DFT results

crystal, symmetry, system, theory, volume [Å3/atom]
Ta₆SnSb, "Pm3̄, #200", superlattice with a 1 + 1 repeat, PET-OMAD-S (machine-learned potential), 18.0